First-principles data

r²SCAN+D3(BJ) predicts that a sheet of CdI2-type MgI2 (space group P-3m1) (3 layers) has a VBM depth below vacuum of 6.65 eV.
DFT-PBE predicts that Ni2AlIn5 (space group P2/m) has a ρ of 7.233 g/cm3, an average nearest-neighbor distance of 2.760 Å, a lattice parameter along the a axis of 5.746 Å, a lattice constant b of 3.329 Å, a cell length c of 8.840 Å and an angle between the a and c axes of the conventional cell of 102.8 degrees.